Calculated properties

Calculations on the (001) facet of Zr$_{5}$Te$_{4}$ (No. 87) (7.6-Å-thick slab) with HSE06 yield a calculated electronic band gap of 0.00 eV.
With WC, we obtain for the (001) facet of Cu$_{2}$Al (No. 141) (22.2-Å-thick slab) a D(E) averaged from about 0.2 eV below to about 0.2 eV above E$_{F}$ of 0.291 states/eV per atom.
With r2SCAN, we obtain for the (010) facet of NbVMo$_{2}$B$_{4}$ (No. 38) (6.3-Å-thick slab) an average nearest-neighbor distance of 2.006 angstrom, a slab thickness between the outermost nuclei of 4.746 angstrom and a smallest interatomic separation of 1.722 angstrom.
Calculations on a neutral antimony vacancy defect (site 4 of 7) in InGa$_{5}$AlSb$_{7}$ (No. 8) (relative to the pure elements, supercell of 28 atoms) with PBEsol yield a defect formation enthalpy ΔH$_{f}$ of 2.20 eV.
With PBEsol, we obtain for Sc$_{3}$CoAl$_{3}$Sn$_{2}$ (No. 189) a D(E) averaged from about 0.2 eV below to about 0.2 eV above E$_{F}$ of 0.361 states/eV per atom, a polycrystalline shear modulus in the Voigt-Reuss-Hill approximation of 64.65 GPa, a Young's modulus (Voigt–Reuss–Hill average) of 157.3 GPa, a C11 of 161.8 GPa, a C12 of 54.12 GPa and a C13 of 57.59 GPa.
Calculations on W substituting for Zn (site 1 of 3) in α-Zn3P2 (P42/nmc) (1 in 24) with PET-MAD-S 1.6 (machine-learned potential) yield a substitution energy E$_{sub}$ of 2.44 eV.
Calculations on an yttrium-on-palladium substitution in PdSe$_{2}$ (No. 205) (substitution level 1/8) with r2SCAN+D3(BJ)-ATM+SOC (remark: doubtful: it includes the strain energy of another functional's geometry) yield a substitution energy E$_{sub}$ of -2.93 eV.
With r2SCAN, we obtain for Cu$_{6}$GaGe (No. 25) a volume per atom of 12.3 Å³ per atom.
Calculations on the (10-10) surface of RhZn2Al6 (P-62m) (6.1 Å film) with PBEsol yield a calculated electronic band gap of 0.00 eV.
Calculations on orthorhombic perovskite YbVO$_{3}$ with HSE12 yield a total magnetic moment per atom of 0.20 μB/atom.
With r2SCAN+rVV10, we obtain for the (11$\bar{2}$0) facet of RbCoBiCl$_{6}$ (No. 149) (10.0-Å-thick slab) (remark: doubtful: it includes the strain energy of another functional's geometry) a surface formation energy of 0.25 J m⁻².
Calculations on HfTiSi (No. 157) with r2SCAN yield a D(E) averaged from about 0.4 eV below to about 0.4 eV above E$_{F}$ of 0.570 states/eV per atom.
Calculations on a germanium-on-arsenic substitution in Sr$_{2}$Ni$_{2}$As$_{2}$N (No. 12) (substitution level 1/8) with mBEEF (remark: doubtful: it includes the strain energy of another functional's geometry) yield a substitution energy E$_{sub}$ of 0.62 eV.
Calculations on MgCd$_{3}$S$_{3}$Se (No. 8) with PET-OMAD-S (machine-learned potential) yield a lowest ω$_{opt}$(Γ) (< 0 if imaginary) of 38.92 cm⁻¹.
Calculations on a 2D slab of VMoNbS$_{6}$ (No. 8) (1 ML) with LDA (remark: doubtful: it includes the strain energy of another functional's geometry) yield a heat of formation of -1.07 eV/atom.
Calculations on the (100) facet of GdFe$_{2}$B$_{2}$ (No. 139) (3.6-Å-thick slab) with HSE06 yield a calculated electronic band gap of 0.00 eV.